Simulation summary

Compound & Symmetry & Theory & Computed band gap [eV] \\
\hline
RaCeS3 & Pnma & r2SCAN+rVV10 & 1.30 \\
BaInGeF & #129 & HSE06 & 0.00 \\
Cd$_5$Ga$_2$Se$_8$ & #119 & HSE06 & 1.78 \\
FrFeF$_3$ & #12 & HSE06 & 3.55 \\
ordered Sn$_{0.875}$Ge$_{0.125}$O$_2$ & #71 & GW (G0W0 from r2SCAN) & 3.33 \\
Ag$_2$HfCl$_6$ & #162 & HSE06 & 4.02 \\
Na2PtS2 & Cmc21 & HSE06 & 2.25 \\
Cs$_2$PdICl$_3$ & #38 & HSE06 & 2.51 \\